Simulation summary

crystal, symmetry, system, method, remark, ΔEf [eV/atom], measured
Ta2PdS3Te2Se, -, 2D sheet, MACE-MPA-0 (machine-learned potential), -, -0.66, -
rhombohedral NiCoMoSi3, #160, -, PET-OMat-S (machine-learned potential), -, -0.25, -
rhombohedral AlGaO3, #155, -, MACE-MPA-0+D3(BJ) (machine-learned potential), -, -2.66, -
triclinic ordered Si0.75Ge2.25N4, #1, -, PET-OMat-S (machine-learned potential), doubtful: the cell isn't fully relaxed, -0.37, -
Co3Ni2Si10, R-3m, -, PET-OMat-S (machine-learned potential), -, -0.42, -
trigonal Mg4PbCaS6O24, #147, -, SevenNet-l3i5 (machine-learned potential), -, -1.91, -
HfReSi, P-62m, -, optB88-vdW, doubtful: it includes the strain energy of another functional's geometry, -0.73, -
monoclinic Al2In2As3Sb, #6, -, PET-MAD-S 1.6 (machine-learned potential), -, -0.39, -
orthorhombic Ge3Si11, #44, -, PET-OMat-S (machine-learned potential), -, 0.01, -
tetragonal Ti2LaKO6, #121, -, AM05, -, -3.21, -
vacancy-ordered double perovskite Rb2SnCl6, Fm-3m, -, DFT (PBE), -, -1.53, "formation enthalpy -1529 kJ/mol (single crystal, 298 K)"
SiGe, R-3m, -, DFT (PBE), -, 0.02, -
monoclinic TiHfS2Se2, #6, -, PBE+D3(BJ), -, -1.38, -
triclinic In2Cu2STe2Se, #1, -, r2SCAN meta-GGA, doubtful: it includes the strain energy of another functional's geometry, -0.47, -
In2Ga6Te3Se5, P3m1, -, revPBE+D3(BJ), doubtful: it includes the strain energy of another functional's geometry, -0.44, -
Cd2HgSeTe2, Imm2, -, PBEsol+D3(BJ), doubtful: it includes the strain energy of another functional's geometry, -0.20, -
CoPtNi, P3m1, -, DFT (PBEsol), -, 0.01, -
orthorhombic NiCoTi2Si2, #31, -, DFT (PBE), -, -0.82, -
ilmenite sodium metabismuthate, -, -, MACE-MPA-0+D3(BJ) (machine-learned potential), -, -1.40, -
rhombohedral BiSnSbTe4, #166, -, LAK, doubtful: it includes the strain energy of another functional's geometry, -0.10, -
monoclinic Ge3Sn2SiN8, #6, -, DFT (PBEsol), doubtful, -0.12, -
hexagonal VPBr, #186, -, DFT-LDA, doubtful: it includes the strain energy of another functional's geometry, -0.60, -
trigonal Ga3InSe2S2, #156, -, PBE+D3(BJ), -, -0.60, -
trigonal VMnCS, #156, -, PET-OMat-S (machine-learned potential), -, -0.30, -
monoclinic AlScGaInO6, #8, -, DFT-LDA, doubtful: it includes the strain energy of another functional's geometry, -2.68, -
trigonal ordered In0.5Ga0.5Sb, #156, -, PBE+D3, doubtful: it includes the strain energy of another functional's geometry, -0.10, -
orthorhombic Cu3AgCo, #44, -, DFT (PBEsol), -, 0.21, -
monoclinic ordered Ta0.5Nb0.5W, #10, -, PET-MAD-S 1.6 (machine-learned potential), -, -0.05, -
rhombohedral AlInS3, #155, -, PET-MAD-S 1.6+D3(BJ) (machine-learned potential), -, -1.05, -
BiSbSeTe2, R3m, -, PBE+D3(BJ), -, -0.22, -
monoclinic BiSbS3, #12, -, r2SCAN+D3(BJ), doubtful: it includes the strain energy of another functional's geometry, -0.40, -
rhombohedral BiVLiNaO6, #146, -, revPBE, -, -1.59, -